At the DFT-r2SCAN level, Li2ThO3 (Immm) shows a calculated band gap of 4.79 eV. At the an optimally tuned hybrid with spin-orbit coupling level, GaCaSiN₃ (Cc, No. 9) shows a calculated band gap of 5.35 eV. At the DFT-HSE06 level, Mg₂KRbF₆ (Fm3̄m, No. 225) shows a calculated band gap of 9.45 eV. According to r2SCAN+U, MnNiKOF₅ (Imm2, No. 44) has a calculated band gap of 1.30 eV. According to DFT-r2SCAN, Hf2Ti3Ni2Os3 (Cmcm) has a calculated band gap of 0.00 eV. At the r2SCAN+rVV10 level, BCl₃ (boron(III) chloride) (P6₃/m, No. 176) shows a calculated band gap of 4.94 eV. At the r2SCAN+rVV10 level, NeTl₂Ca₃O₄ (R3̄m, No. 166) shows a calculated band gap of 2.46 eV. According to HSEsol, AuKS₂ (C2/m, No. 12) has a calculated band gap of 1.50 eV.